- ordered SnSe₀.₅S₁.₅, neutral sulfur-on-selenium antisite defect (SSe) in a sheet, cell size N_atoms = 36: PBEsol valence band maximum below the vacuum level 6.55 eV